compound & case & method & remark & average Co–O(ligand) bond length [angstrom] & mean cobalt–oxygen distance for inner-sphere water ligands [angstrom] & hydrogen-bond number NHB (donor: solute, acceptor: outer waters) & count of accepted hydrogen bonds from outer-sphere water \\
\hline
[Co(HO2)(O2)(H2O)4](aq) & octahedral, quintet, ligand bound by 2 O, protonated at O; ligand, in any protonation state: peroxide & B3LYP-D4/C-PCM with 12 explicit outer waters & a ligand is largely a radical, so the oxidation state is only formal & 2.046 & 2.170 & 6 & 5 \\